Relaxed structures from a DFT study of Al on Sn's site next to Al on Sn's site in SnO2 (P42/mnm)

They can include metastable forms and reference structures, such as a clean host or a free molecule. Learned potentials proposed many of the starting structures, and made any amorphous part.

A periodic cell (Al2O192Sn94, charge -1, net moment 1 μB), relaxed in r2SCAN:
288
Lattice="9.5192 9.5192 9.602 9.5192 -9.5192 -9.602 -9.5192 9.5192 -9.602" pbc="T T T"
O -0.912 0.937 -17.596
Sn 0.005 -0.001 -16.003
O 1.472 1.432 -16.001
O 0.869 3.89 -14.514
O 3.839 -3.833 -14.403
Sn 2.381 -2.381 -14.403
O -0.916 0.927 -14.407
O 3.818 0.94 -14.395
Sn -2.347 2.411 -14.43
Sn 2.335 2.423 -14.418
Sn 0.012 4.746 -12.864
O 6.219 -3.304 -12.791
O 3.302 -1.457 -12.801
Sn -0.001 0.003 -12.806
Sn 4.754 0.004 -12.804
O 1.439 1.475 -12.812
O 6.215 1.457 -12.801
O -1.459 3.328 -12.819
O 3.284 3.319 -12.812
Sn -4.719 4.797 -12.822
Sn 4.756 4.76 -12.806
O 1.43 6.217 -12.819
O 6.211 6.218 -12.801
Sn -2.367 7.126 -11.298
O 3.841 -3.833 -11.196
Sn 2.382 -2.38 -11.2
Sn 7.148 -2.389 -11.167
O 0.925 -0.92 -11.205
O 5.687 -0.928 -11.198
O -0.922 0.93 -11.205
O 3.838 0.92 -11.194
Sn 2.382 2.377 -11.207
Sn 7.139 2.376 -11.2
O -3.823 3.849 -11.215
O 0.926 3.833 -11.227
O 5.679 3.834 -11.205
O -5.665 5.699 -11.216
O -0.911 5.67 -11.247
O 3.828 5.681 -11.205
Sn -7.138 7.141 -11.206
Sn 2.376 7.143 -11.211
Sn 7.138 7.142 -11.202
Sn 9.517 -9.512 -9.599
O 8.071 -6.214 -9.603
Sn 4.77 -4.753 -9.59
O 6.24 -3.316 -9.556
O 3.303 -1.457 -9.6
O 8.075 -1.481 -9.556
Sn -0.001 0.002 -9.604
Sn 4.777 -0.018 -9.586
Sn 9.512 -0.012 -9.59
O 1.459 1.453 -9.603
O 6.215 1.456 -9.6
O -1.457 3.299 -9.609
O 3.306 3.3 -9.603
O 8.061 3.304 -9.6
Sn -4.753 4.767 -9.613
Sn 0 4.758 -9.624
Sn 4.756 4.759 -9.604
O -3.29 6.214 -9.644
O 1.459 6.216 -9.609
O 6.214 6.216 -9.603
O -1.455 8.048 -9.644
O -6.218 8.063 -9.605
O 3.305 8.07 -9.608
O 8.059 8.068 -9.601
Sn 9.519 -4.761 -9.532
Sn 7.186 -7.084 -7.973
O 5.7 -5.659 -7.985
O 3.843 -3.826 -7.993
Sn 2.382 -2.379 -7.998
O 5.711 -0.952 -7.993
O 0.922 -0.922 -8.003
O 10.418 -0.941 -7.985
O 3.852 0.907 -7.986
O 8.585 0.915 -7.993
Sn 2.391 2.368 -8.001
Sn 7.137 2.377 -7.998
O -3.837 3.837 -8.007
O 0.927 3.832 -8.011
O 5.681 3.837 -8.003
O 10.44 3.837 -8.003
O -5.678 5.687 -8.007
O -0.921 5.68 -8.014
O 3.837 5.686 -8.003
O 8.598 5.689 -8.004
Sn -7.138 7.139 -8.005
Sn -2.382 7.141 -8.032
Sn 2.383 7.146 -8.005
Sn 7.139 7.141 -8.002
O -3.842 8.601 -8.004
O 0.922 8.596 -8.007
O 5.682 8.594 -8
O 10.436 8.586 -8.005
O -0.928 10.437 -8.007
O 3.838 10.446 -7.999
O -5.696 10.455 -8.013
O 10.422 -5.663 -7.909
O 8.64 -3.882 -7.893
Sn 7.193 -2.435 -7.899
Al 9.545 -4.787 -6.452
O 8.123 -6.129 -6.379
Sn 4.795 -4.717 -6.384
O 10.887 -3.365 -6.379
O 3.301 -1.461 -6.397
Sn -0.001 0 -6.402
Sn 4.803 -0.045 -6.385
Sn 9.476 -0.036 -6.384
O 10.955 1.443 -6.408
O 1.454 1.456 -6.401
O 6.22 1.458 -6.397
O -1.459 3.299 -6.403
O 3.303 3.305 -6.401
O 8.054 3.318 -6.404
Sn 0.002 4.756 -6.403
Sn 4.758 4.76 -6.402
Sn 9.519 4.76 -6.402
O -3.3 6.214 -6.412
O 1.459 6.218 -6.403
O 6.217 6.215 -6.402
O 10.979 6.212 -6.403
O -6.222 8.066 -6.403
O -1.455 8.059 -6.412
O 3.308 8.071 -6.401
O 8.063 8.065 -6.402
Sn -4.781 9.54 -6.403
Sn 0.002 9.52 -6.404
Sn 4.772 9.533 -6.403
O -3.307 10.98 -6.403
O 1.46 10.983 -6.397
O 6.245 10.985 -6.409
O 6.232 -3.258 -6.268
O 8.017 -1.473 -6.269
O 8.546 -3.788 -4.938
O 13.351 -3.845 -4.805
Sn 11.867 -2.413 -4.828
Al 7.064 -2.305 -4.812
O 5.723 -0.964 -4.792
O 10.472 -0.906 -4.805
O 3.847 0.912 -4.807
O 13.345 0.912 -4.804
O 8.613 0.96 -4.798
Sn 2.388 2.37 -4.8
Sn 7.141 2.384 -4.801
Sn 11.874 2.357 -4.801
O -3.837 3.837 -4.801
O 0.926 3.833 -4.794
O 5.682 3.84 -4.801
O 10.437 3.835 -4.801
O -0.921 5.679 -4.794
O 3.838 5.687 -4.801
O 8.599 5.69 -4.801
Sn -2.381 7.14 -4.8
Sn 2.382 7.144 -4.799
Sn 7.14 7.142 -4.802
O -3.842 8.601 -4.806
O 0.922 8.596 -4.801
O 5.687 8.599 -4.804
O 10.437 8.585 -4.798
O -0.927 10.438 -4.801
O 3.846 10.452 -4.804
Sn -2.38 11.896 -4.801
Sn 2.402 11.923 -4.801
O 5.665 13.325 -4.805
O -3.826 13.36 -4.798
O 0.924 13.36 -4.801
O 6.269 -3.285 -3.336
O 8.044 -1.51 -3.336
O 3.297 -1.457 -3.204
O 12.819 -1.48 -3.216
Sn -0.001 0.001 -3.199
Sn 4.785 -0.027 -3.221
Sn 9.481 -0.042 -3.22
Sn 14.266 -0.011 -3.203
O 10.958 1.44 -3.193
O 1.454 1.456 -3.2
O 6.216 1.462 -3.204
O 15.726 1.451 -3.199
O -1.46 3.298 -3.195
O 3.303 3.304 -3.2
O 8.055 3.317 -3.197
O 12.815 3.298 -3.206
Sn 0.003 4.756 -3.177
Sn 4.758 4.759 -3.199
Sn 9.519 4.76 -3.2
Sn 14.278 4.757 -3.197
O 1.46 6.218 -3.195
O 6.216 6.216 -3.202
O 10.978 6.213 -3.198
O -1.456 8.059 -3.189
O 3.307 8.071 -3.199
O 8.06 8.067 -3.199
Sn 0.001 9.519 -3.197
Sn 4.77 9.531 -3.203
O 1.461 10.982 -3.206
O 6.239 10.978 -3.216
O -1.454 12.818 -3.198
O 3.319 12.838 -3.193
Sn -0.002 14.278 -3.2
O 1.441 15.742 -3.197
O 0.921 -0.922 -1.597
O 5.692 -0.933 -1.61
O 10.428 -0.937 -1.613
O 15.203 -0.92 -1.599
O 3.841 0.917 -1.615
O 8.579 0.904 -1.614
O 13.354 0.921 -1.601
Sn 2.381 2.378 -1.598
Sn 7.137 2.377 -1.604
Sn 11.892 2.373 -1.604
Sn 16.652 2.376 -1.592
O 0.924 3.835 -1.573
O 5.681 3.838 -1.597
O 10.442 3.838 -1.6
O 15.2 3.835 -1.596
O -0.917 5.675 -1.571
O 3.839 5.689 -1.6
O 8.596 5.688 -1.599
Sn 2.382 7.145 -1.592
Sn 7.136 7.14 -1.6
O 0.924 8.597 -1.596
O 5.679 8.594 -1.599
O -0.928 10.436 -1.594
O 3.838 10.442 -1.601
Sn 2.386 11.905 -1.604
Sn 7.135 11.901 -1.609
O 0.921 13.355 -1.6
O -0.929 15.201 -1.599
Sn 4.757 0.002 -0.008
Sn 9.511 -0.008 -0.011
Sn 14.289 0.014 0.003
O 1.45 1.462 0.003
O 6.214 1.457 -0.003
O 10.971 1.455 0.002
O 15.745 1.473 0.027
O 3.297 3.308 0.003
O 8.067 3.298 -0.004
O 12.826 3.305 -0.002
Sn 4.752 4.761 0.003
Sn 9.518 4.759 0
O 1.453 6.207 -0.001
O 6.21 6.218 0.001
O 10.974 6.217 0.002
O 3.286 8.052 0.027
O 8.062 8.064 -0.001
Sn 4.744 9.507 0.003
O 1.454 10.971 -0.002
O 6.207 10.972 -0.006
O 3.304 12.826 0.002
Sn -0.001 14.279 -0.001
O 1.461 15.73 -0.004
Sn 2.348 2.411 1.609
Sn 7.139 2.378 1.597
Sn 11.906 2.389 1.604
O 5.692 3.842 1.597
O 10.441 3.838 1.599
O 3.822 5.671 1.608
O 8.589 5.68 1.598
Sn 2.323 7.092 1.629
Sn 7.137 7.139 1.6
O 5.684 8.596 1.602
O 3.832 10.44 1.603
O 8.591 10.441 1.599
Sn 2.37 11.891 1.604
Sn 7.132 11.895 1.597
O 3.327 3.287 3.203
O 8.066 3.299 3.199
O 12.835 3.322 3.194
Sn 4.76 4.753 3.201
Sn 9.518 4.759 3.2
O 6.213 6.215 3.2
O 10.96 6.224 3.198
O 3.292 8.032 3.193
O 8.063 8.061 3.2
Sn 4.744 9.505 3.199
O 6.207 10.97 3.201
O 3.295 12.818 3.205
Sn 4.758 14.276 3.198
O 8.587 5.679 4.801
O 13.318 5.665 4.804
Sn 7.136 7.138 4.801
Sn 11.894 7.137 4.801
O 5.679 8.591 4.798
O 10.438 8.596 4.801
O 8.591 10.44 4.801
Sn 7.134 11.896 4.803
O 8.062 8.062 6.4
O 8.589 10.439 8.002

A periodic cell (Al2O192Sn94, charge -2), relaxed in r2SCAN:
288
Lattice="9.5192 9.5192 9.602 9.5192 -9.5192 -9.602 -9.5192 9.5192 -9.602" pbc="T T T"
O -0.916 0.922 -17.603
Sn 0.004 0.002 -16.003
O 1.476 1.424 -16.002
O 0.876 3.884 -14.507
O 3.839 -3.834 -14.402
Sn 2.38 -2.38 -14.402
O -0.919 0.919 -14.406
O 3.812 0.946 -14.395
Sn -2.338 2.427 -14.431
Sn 2.319 2.44 -14.417
Sn -0.056 4.815 -12.921
O -3.254 6.227 -12.916
O 6.218 -3.305 -12.791
O 3.3 -1.457 -12.801
Sn -0.001 0.005 -12.806
Sn 4.745 0.014 -12.803
O 1.447 1.463 -12.811
O 6.216 1.459 -12.801
O -1.457 3.304 -12.803
O 3.297 3.312 -12.811
Sn -4.71 4.801 -12.82
Sn 4.754 4.76 -12.806
O 1.455 6.216 -12.803
O 6.214 6.217 -12.801
O 0.909 3.85 -11.255
Sn -2.373 7.132 -11.295
O 3.839 -3.835 -11.197
Sn 2.382 -2.381 -11.2
Sn 7.146 -2.387 -11.166
O 5.682 -0.923 -11.201
O 3.828 0.93 -11.193
Sn 2.361 2.398 -11.213
Sn 7.139 2.377 -11.2
O -3.831 3.84 -11.207
O 5.685 3.837 -11.205
O -5.671 5.693 -11.211
O -0.922 5.681 -11.232
O 3.841 5.685 -11.201
Sn -7.135 7.139 -11.206
Sn 2.38 7.141 -11.214
Sn 7.139 7.14 -11.202
O 8.069 -6.216 -9.604
Sn 4.771 -4.755 -9.59
O 6.234 -3.313 -9.563
O 3.299 -1.456 -9.602
O 8.072 -1.475 -9.563
Sn 0.002 0.001 -9.603
Sn 4.767 -0.008 -9.587
Sn 9.514 -0.012 -9.59
O 1.456 1.456 -9.604
O 6.214 1.46 -9.602
O -1.457 3.294 -9.607
O 3.303 3.303 -9.604
O 8.062 3.306 -9.6
Sn -4.752 4.766 -9.611
Sn 0.005 4.754 -9.64
Sn 4.758 4.757 -9.603
O -3.298 6.218 -9.636
O 1.465 6.216 -9.607
O 6.218 6.213 -9.601
O -6.221 8.064 -9.603
O -1.459 8.056 -9.636
O 3.31 8.069 -9.607
O 8.063 8.063 -9.603
Sn 9.521 -4.762 -9.511
Sn 7.187 -7.089 -7.969
O 5.69 -5.671 -7.992
O 3.835 -3.833 -7.997
Sn 2.385 -2.381 -7.998
O 0.925 -0.923 -8.003
O 5.707 -0.948 -8.008
O 10.43 -0.93 -7.992
O 3.855 0.904 -7.975
O 8.592 0.923 -7.997
Sn 2.395 2.364 -8.001
Sn 7.139 2.374 -7.998
O 0.929 3.83 -8.014
O 5.682 3.834 -8.004
O 10.44 3.835 -8.002
O -5.681 5.684 -8.004
O -0.919 5.677 -8.017
O 3.841 5.686 -8.001
O 8.6 5.688 -8.003
Sn -7.138 7.138 -8.003
Sn -2.382 7.141 -8.031
Sn 2.384 7.144 -8.006
Sn 7.141 7.14 -8.002
O -3.846 8.605 -8.001
O 0.925 8.597 -8.004
O 5.683 8.59 -8
O 10.434 8.58 -8.003
O -0.926 10.44 -8.004
O 3.837 10.442 -8
O -5.704 10.463 -8.013
O 10.41 -5.651 -7.893
O 8.629 -3.87 -7.889
Sn 7.186 -2.427 -7.899
O 8.114 -6.158 -6.397
Sn 4.806 -4.712 -6.386
Al 9.475 -4.716 -6.369
O 10.916 -3.355 -6.397
O 3.301 -1.465 -6.399
Sn 4.829 -0.07 -6.372
Sn 0.002 -0.002 -6.401
Sn 9.471 -0.047 -6.386
O 10.955 1.441 -6.409
O 1.452 1.456 -6.4
O 6.224 1.458 -6.399
O -1.458 3.297 -6.402
O 3.303 3.306 -6.4
O 8.053 3.321 -6.404
Sn 0.004 4.755 -6.405
Sn 4.761 4.757 -6.401
Sn 9.519 4.758 -6.401
O -3.301 6.214 -6.41
O 1.462 6.217 -6.402
O 6.221 6.211 -6.402
O 10.981 6.208 -6.402
O -6.222 8.064 -6.402
O -1.455 8.06 -6.41
O 3.309 8.07 -6.402
O 8.064 8.062 -6.402
Sn -4.789 9.548 -6.403
Sn 0.004 9.521 -6.403
Sn 4.775 9.534 -6.401
O -3.306 10.981 -6.401
O 1.461 10.985 -6.395
O 6.241 10.977 -6.404
O 6.221 -3.257 -6.29
O 8.017 -1.463 -6.29
O 8.567 -3.808 -4.912
O 13.359 -3.841 -4.804
Al 7.199 -2.44 -4.819
Sn 11.851 -2.422 -4.829
O 5.745 -0.986 -4.79
O 10.478 -0.896 -4.803
O 3.853 0.906 -4.808
O 13.352 0.919 -4.803
O 8.622 0.965 -4.797
Sn 2.395 2.364 -4.8
Sn 7.144 2.377 -4.8
Sn 11.871 2.35 -4.801
O -3.836 3.835 -4.8
O 0.928 3.831 -4.793
O 5.685 3.837 -4.801
O 10.437 3.833 -4.8
O -0.92 5.679 -4.793
O 3.842 5.687 -4.801
O 8.601 5.69 -4.8
Sn -2.383 7.142 -4.799
Sn 2.385 7.143 -4.798
Sn 7.141 7.141 -4.801
O -3.846 8.605 -4.805
O 0.924 8.596 -4.8
O 5.682 8.588 -4.803
O 10.433 8.578 -4.798
O -0.927 10.439 -4.8
O 3.84 10.445 -4.803
Sn -2.38 11.898 -4.8
Sn 2.408 11.926 -4.801
O 5.655 13.32 -4.803
O -3.819 13.365 -4.798
O 0.926 13.36 -4.8
O 8.051 -1.507 -3.314
O 3.297 -1.461 -3.202
O 12.826 -1.477 -3.22
Sn 9.477 -0.05 -3.218
Sn 0.002 -0.002 -3.199
Sn 4.808 -0.05 -3.232
Sn 14.266 -0.014 -3.203
O 10.958 1.438 -3.19
O 15.727 1.45 -3.197
O 1.453 1.456 -3.201
O 6.22 1.462 -3.202
O -1.459 3.296 -3.195
O 3.303 3.305 -3.201
O 8.055 3.32 -3.197
O 12.813 3.297 -3.207
Sn 0.005 4.754 -3.172
Sn 4.76 4.757 -3.199
Sn 9.52 4.758 -3.2
Sn 14.276 4.756 -3.197
O 1.463 6.218 -3.195
O 6.22 6.212 -3.201
O 10.98 6.209 -3.198
O -1.455 8.06 -3.189
O 3.309 8.07 -3.197
O 8.061 8.064 -3.199
Sn 0.003 9.521 -3.197
Sn 4.773 9.531 -3.203
O 1.462 10.984 -3.207
O 6.235 10.972 -3.22
O -1.45 12.817 -3.198
O 3.321 12.839 -3.19
Sn 0.001 14.278 -3.2
O 1.439 15.743 -3.197
O 5.689 -0.93 -1.597
O 10.439 -0.929 -1.605
O 15.207 -0.921 -1.599
O 3.845 0.914 -1.625
O 8.585 0.911 -1.609
O 13.357 0.921 -1.599
Sn 2.384 2.375 -1.597
Sn 7.139 2.375 -1.603
Sn 11.891 2.369 -1.604
Sn 16.654 2.376 -1.589
O 0.925 3.834 -1.568
O 5.684 3.837 -1.597
O 10.442 3.836 -1.599
O 15.199 3.832 -1.598
O -0.916 5.674 -1.565
O 3.843 5.688 -1.601
O 8.598 5.687 -1.599
Sn 2.383 7.143 -1.589
Sn 7.139 7.14 -1.6
O 0.927 8.599 -1.598
O 5.68 8.59 -1.599
O 10.441 8.593 -1.603
O -0.925 10.439 -1.595
O 3.838 10.44 -1.6
O 8.593 10.437 -1.599
Sn 2.39 11.906 -1.604
Sn 7.137 11.898 -1.612
O 0.923 13.355 -1.599
O -0.928 15.199 -1.599
Sn 0.001 0.004 0.003
Sn 4.749 0.01 -0.006
Sn 9.512 -0.008 -0.009
Sn 14.291 0.012 0.004
O 1.451 1.46 0.003
O 6.214 1.46 -0.001
O 10.971 1.456 0.006
O 15.746 1.467 0.025
O 3.299 3.308 0.003
O 8.069 3.299 -0.003
O 12.824 3.304 -0.006
Sn 4.755 4.758 0.003
Sn 9.52 4.758 0
O 1.456 6.21 -0.002
O 6.215 6.215 -0.001
O 10.972 6.217 0.002
O 3.292 8.051 0.025
O 8.066 8.06 0.001
Sn 4.747 9.506 0.004
O 1.455 10.973 -0.006
O 6.209 10.968 -0.005
O 3.303 12.825 0.006
Sn 0.001 14.277 0
O 1.46 15.729 -0.003
Sn 2.33 2.429 1.614
Sn 7.14 2.378 1.599
Sn 11.91 2.39 1.605
O 5.699 3.844 1.599
O 10.443 3.838 1.6
O 3.837 5.675 1.601
O 8.59 5.678 1.599
Sn 2.329 7.091 1.633
Sn 7.138 7.137 1.6
O 5.689 8.596 1.602
O 3.835 10.441 1.602
O 8.592 10.436 1.601
Sn 2.369 11.887 1.605
Sn 7.134 11.894 1.596
O 5.682 13.354 1.598
O 3.336 3.283 3.202
O 8.071 3.297 3.2
O 12.837 3.323 3.193
Sn 4.757 4.755 3.201
Sn 9.52 4.759 3.201
O 6.216 6.215 3.2
O 10.957 6.225 3.198
O 3.302 8.037 3.198
O 8.067 8.057 3.2
Sn 4.744 9.503 3.201
O 6.208 10.969 3.2
O 3.293 12.817 3.207
Sn 4.757 14.274 3.199
O 8.588 5.676 4.802
O 13.312 5.656 4.805
Sn 7.137 7.137 4.801
Sn 11.901 7.134 4.802
O 5.69 8.597 4.799
O 10.442 8.594 4.801
O 8.591 10.436 4.801
Sn 7.135 11.893 4.804
O 8.066 8.058 6.401
O 10.442 8.594 8.005
O 8.59 10.435 8.001
